Simulation summary

RPBE at r2SCAN's lattice run on 4H-silicon carbide in No. 186, vacancy–N defect pair (V_C–N_C), 4H host, defect with charge 0 and Cs point-group symmetry finished: mean N–Si distance (defect N to 3 Si neighbours) = 1.814 Å
r2SCAN+rVV10//rev-vdW-DF2 run on iPr-amd adsorbed on Ni/Si-terminated NiSi(010) (axes b < a < c), iPr-amd: N,N'-diisopropylacetamidinate (remark: the same calculation in rev-vdW-DF2 missed its lab check) finished: E_form (ref. CH4(g), NH3(g), H2(g)) = 5.04 eV
optB88-vdW//rev-vdW-DF2 run on HCN* → CH* + N* on Al/Ni-terminated NiAl(110) (remark: not checked against measurements) finished: surface reaction energy ΔE, each adsorbate in its own cell = -0.18 eV
r²SCAN run on S substituting for Cu at the coincidence interface of Al-terminated θ-CuAl2(001) with O-terminated α-quartz SiO2(0001), Cu replaced by a solute atom 1.5 Å from the interface, coverage one solute per 1.08 nm², 3 and 5 surface cells matched, relative rotation 15°, SiO2 strained 3.5% and -0.4% (remark: not checked against measurements; an idealized interface, with no sites tried inside the SiO2; the partner has distorted) finished: bulk-to-segregation-site energy difference for the solute, substitutional in bulk CuAl2 as reference (negative = exothermic segregation) = -0.76 eV
r²SCAN run on interstitial H in amorphous In-Ga-Zn oxide (In:Ga:Zn = 1:2:1), charge -1, as a hydroxyl whose O is bonded to Ga at 1.88 Å, Ga at 2.04 Å, with the next O 2.23 Å from H (remark: a learned potential made the glass; this method's wavenumbers just missed their lab check) finished: O-H stretching vibration wavenumber without anharmonic correction = 3658 cm⁻¹, O–H bond length = 0.972 Å, Bader net charge on hydrogen = 0.61 e
detailed balance with unit sticking on rev-vdW-DF2 run on CH3F adsorbed on Si-terminated Mo3Si(110) (remark: this method missed its lab check on binding energies) finished: log10 of the desorption rate constant in s⁻¹ at 200 °C = 12.2, log10 of the desorption rate constant in s⁻¹ at 300 °C = 12.6, log10 of the desorption rate constant in s⁻¹ at 400 °C = 12.8
HSE06 on r2SCAN geometries run on amorphous InGaZnO4 cooled from the melt at 270 K/ps, O atom (bonded to 2 In and 1 Ga; to 3 In and 1 Ga without the defect; 2.99 Å from the defect) at an O vacancy holding one H (charge -1; as H on metal; the missing O was bonded to 2 In and 1 Ga; nearest metals In at 1.8 Å, Ga at 2.1 Å, In at 2.4 Å, In at 3.5 Å and Ga at 3.5 Å) (remark: such values missed their lab check; a learned potential made the glass; it may ionize in a larger cell; metals trap two of the electrons, and in HSE06 such forms are almost never as stable as charge +1) finished: ¹⁷O C_Q = 4.15 MHz
scalar-relativistic r2SCAN run on an isolated pair of neutral La and Hg atoms, lowest electronic state found, the interaction energy over the bare nuclei's repulsion (remark: not checked against measurements) finished: φ(r = 0.9 Å) = 0.00784, φ(r = 1 Å) = 0.00546, φ(r = 1.1 Å) = 0.00381
RPBE on r2SCAN geometries run on tungsten carbide in No. 187, Mn diffusing by the vacancy mechanism, occupying the W lattice site, associated with a missing W atom (remark: not checked against measurements) finished: binding energy of the solute–vacancy pair (positive values mean binding) = 0.10 eV
ωB97M-V/SMD//B3LYP-D4 with 12 explicit outer waters and a learned potential's vibrations run on aqueous conversion of [Pb(H2O)6]²⁺ (pentagonal pyramidal, singlet) to [Pb(H2O)7]²⁺ (pentagonal bipyramidal, singlet), liquid water as the balancing species (remark: not checked against measurements; unsure by about 10 kJ/mol) finished: ΔG° at 25 °C = 9.0 kJ mol⁻¹
PBEsol run on epitaxial V film lattice-matched in plane to the bare TaC(100) substrate (remark: the same calculation in r2SCAN+rVV10 missed its lab check on wetting; the program warned about an electronic state) finished: adsorption energy per atom of the first monolayer, free-atom reference (positive = exothermic) = 5.04 eV
transition-state theory on rev-vdW-DF2//r2SCAN+rVV10 run on bare (110) face of tungsten, reaction MoO2(acac)2 → C10H13MoO6* + H* (by C-H scission; MoO2(acac)2 = bis(acetylacetonato)dioxomolybdenum) at a full inhibitor layer of aniline (bound by aniline → C6H6N* + ½ H2; 2.0 per nm²), less one molecule per cell,, A = 1.48 nm², P = 10 Pa (remark: not checked against measurements; with estimated vibrations) finished: Arrhenius activation energy Ea with the adsorbed state as initial state, T = 250 °C = 0.24 eV, log10 of the forward rate constant from the adsorbed state (s⁻¹) at 250 °C = 10.8, decadic logarithm of the reverse reaction rate constant, k in s⁻¹, at 250 °C = 4.7, log10 of the reactive sticking coefficient at 250 °C = 0.0
HSE06 (partly with r2SCAN force constants) + T-matrix and Boltzmann transport run on zinc-blende AlAs in F-43m, interstitial B, charge +1, no free-carrier scattering, 1e20 defects/cm³, 300 K, relaxation-time approximation (remark: the same calculation in r2SCAN missed its lab check on dopants that give free carriers; the defect's scattering is probably a little low; from a small supercell, whose images affect the defect strongly) finished: vibrational frequency below which modes carry 50% of the phonon heat flux = 2.4 THz, phonon mean free path (MFP) at which cumulative κ reaches 50% of the total = 120 nm
one-shot HSE06 on r2SCAN+rVV10 orbitals and geometries run on a free-standing (001) film of 2 cation layers cut from monoclinic (P21/c) ZrO2, with 2 H2O taken up on each face per 27 Å² cell (remark: the same calculation in r2SCAN+rVV10 missed its lab check) finished: surface energy (mean of both faces, relative to the crystal and free H2O at 0 K) = 0.03 J/m2, average adsorption energy E_ads per H2O molecule, referenced to the clean slab (negative if favourable) = -1.398 eV
harmonic transition-state theory on RPBE//rev-vdW-DF2 run on surface reaction Ta(CH3)3Cl2_ads + Si_ads → Ta(CH3)3Cl_ads + SiCl_ads on Si-terminated TaSi2(10-12) (remark: a lower path, on which other bonds change too, may exist) finished: log10 of the forward rate constant in site⁻¹ s⁻¹ at 200 °C and unit coverages = -1.6, log10 of the forward rate constant in site⁻¹ s⁻¹ at 300 °C and unit coverages = 1.0, log10 of the forward rate constant in site⁻¹ s⁻¹ at 400 °C and unit coverages = 2.8, log10 of the backward rate constant in site⁻¹ s⁻¹ at 300 °C and unit coverages = -7.2
ωB97M-V//r2SCAN+rVV10 with a CCSD(T) cluster correction run on Si(100)-(2×1), with one H on each dimer atom, etch step (*Si)SiF3 + HCl(g) → *SiH + SiClF3(g) (HCl breaking the last Si-Si back bond; once the site has reacted with 2 HF), 1.18 nm² cell (remark: not checked against measurements; other bonds change too; the product probably lies well above its usual form) finished: energy change of reaction, separated reactants to products after desorption = 0.01 eV
RPBE//r2SCAN+rVV10 run on Si0.5Ge0.5(100)-(2×1), with one H on each dimer atom, after replacing 0.8 H per nm² by Br, removal of one surface atom as SiBr(g), surface area of 1.23 nm² per cell (remark: not checked against measurements; an upper bound; one random arrangement of the alloy) finished: energy of removal at the most favourable site found, using surface ligands where any are needed = 5.04 eV
HSE06 (relaxed in HSE06) run on N on O's site in amorphous In-Ga-Zn oxide (In:Ga:Zn = 3:2:1), at an O site originally bonded to Ga at 1.88 Å, Ga at 1.89 Å, In at 2.25 Å, In at 2.29 Å, Fermi level at the conduction band minimum, against ½N2 and ½O2 (remark: a learned potential made the glass; not checked against measurements, and a related check on crystals missed; one site in one model) finished: E_f (q = +1) = 5.54 eV, E_f (q = 0) = 4.88 eV, E_f (q = -1) = 3.84 eV
CCSD(T)//ωB97X-D3(BJ) run on gas-phase ion-pair formation e⁻ + SeH(tBu) → SeH⁻ + tBu⁺ + e⁻ (remark: not checked against measurements) finished: minimum energy thermochemically required for the reaction at 0 K = 7.25 eV
LDA run on polar orthorhombic ZrO2 with both Ge substitution (3.12% of cation sites) and uncompensated O-site vacancies (3.12% of O sites), stress-free, one Zr31GeO62 SQS, homogeneous ferroelectric reversal, oxygen shifting across the cation planes via the Pbcm phase (remark: not checked against measurements) finished: activation barrier for ferroelectric switching = 118.0 meV per formula unit, ΔE(reversed − initial), same dopant site occupancy = 19.4 meV per formula unit, Ps along c (ΔP/2) = 67.7 μC/cm2
r2SCAN+rVV10 run on surface-hydroxylated m-HfO2(001) having 7.6 bridging hydroxyls (OH) per nm² and then taking up 7.6 HF/nm², surface area of 1.05 nm² per cell (remark: a rebuilt layer, which a real surface needn't reach; from a provisional projection) finished: H-O ICOHP (avg.), added H attached to 1 O = -9.17 eV, mean ICOBI per H–O bond, added H with 1 O neighbors = 0.74
ωB97M(2)//PBE0-D3(BJ) run on gas-phase reaction GaCl2(OSiMe3) → GaCl2 + OSiMe3 (remark: not checked against measurements) finished: BDE at 298 K = 441.1 kJ mol⁻¹
r2SCAN-D4//ωB97X-D3(BJ) run on gaseous La(SMe)3, name: tris(methanethiolato)lanthanum (remark: not checked against measurements) finished: vertical ionization potential = 7.78 eV, adiabatic ionisation potential (AIP) = 7.45 eV, VEA = 0.90 eV, AEA = 0.97 eV, vertical detachment energy (VDE) of the anion = 1.02 eV
DD-RSH-CAM run on Al7BN8 in No. 8, Ti replacing Al, ordered alloy, Wyckoff position 4b, coordinated by 4 N at an average distance of 1.90 Å (remark: a charge may not be stable; the carriers may be the host's own; a further charge may be stable; this method missed its lab check) finished: q_min (lowest stable charge state) = -4 e
r2SCAN+rVV10 run on unsupported 3-cation-layer (110) slab cleaved from ferroelectric o-Hf0.5Zr0.5O2 (Pca21), c-axis polarization, alternating hafnium and zirconium planes, uncovered surfaces (remark: not checked against measurements) finished: energy of the parent bulk crystal relative to the bulk monoclinic (P21/c) phase = 39.3 meV per cation
r2SCAN on r2SCAN+rVV10 geometries run on adsorbate-free Al (111) facet, F atom (bonded to Al of the surface) of reacted CF2 (split into CF (on Al) and F (on Al)), θ = 0.91 nm⁻² (remark: other products may be lower) finished: Bader atomic charge q(F) in the electronic ground state = -0.89 e, F Bader charge (core-hole state, incl. hole charge) = -0.08 e, core-hole-induced increase in the adsorbate's Bader electron count (overestimates CT) = 0.23
optB88-vdW//rev-vdW-DF2 run on CH3C(O)CCHC(CCH)CH(C)CH2(ads) → CH2CH(C)C(CCH)CHC(ads) + CH3CO(ads) on Ru(10-15) (remark: the same calculation in rev-vdW-DF2 missed its lab check) finished: transition-state energy relative to the adsorbed reactant = 0.68 eV
HSE06 run on Al5Ge5V2 in No. 63, at the r2SCAN equilibrium geometry, lattice constants ordered a < c < b finished: Sharvin conductance per unit area through the (001) plane = 0.254 ×10¹⁵ S/m², Sharvin conductance per unit area through the (100) plane = 0.171 ×10¹⁵ S/m², Sharvin conductance per unit area through the (010) plane = 0.243 ×10¹⁵ S/m², Sharvin conductance per unit area through the (110) plane = 0.188 ×10¹⁵ S/m², Sharvin conductance per unit area through the (101) plane = 0.193 ×10¹⁵ S/m², Sharvin conductance per unit area through the (011) plane = 0.259 ×10¹⁵ S/m²
r2SCAN+rVV10 run on O-covered diamond(100) at 1.0 O atoms/nm², starting from the clean (2×1) symmetric-dimer surface, reaction 1/2 O2(g) → O(surface), surface area of 1.01 nm² per cell (remark: this method missed its lab check on metals; r2SCAN+rVV10's magnetism here may be an artefact) finished: coverage-averaged reaction energy, 0 → this coverage = -2.26 eV
r²SCAN run on molybdenum in No. 229, Ti-Ti pair (Ti on Mo's site), 108-site supercell, 2.79 Å apart, on lattice sites 2.73 Å apart, sharing no host neighbours finished: relaxation volume difference ΔΩ_rel (pair minus sum of isolated defects) = 0.2 Å^3, maximum host-atom displacement = 0.02 Å, partial charge on titanium from Bader analysis = 1.16 e, closest Ti-Mo contact = 2.72 Å, offset Δr(Ti) from the lattice site = 0.03 Å
CCSD(T)//ωB97X-D3(BJ) run on the gas-phase dissociative ionization e⁻ + Pd(allyl)F → Pd(allyl) + F⁺ + 2 e⁻ (remark: not checked against measurements) finished: minimum energy thermochemically required for the reaction at 0 K = 21.96 eV
PBEsol run on bare AlN(10-10), band of the symmetric N-C stretch of CH3 bonded to N (mixed with the rock of CH3 bonded to N; one mode per cell) at the reacting site after the step SiMe3(NMe2) → SiMe3* + NMe2*, in-plane cell area of 0.9 nm² (remark: the product may have lower forms) finished: mean internuclear distance r of the bonds taking part in the stretch = 1.442 Å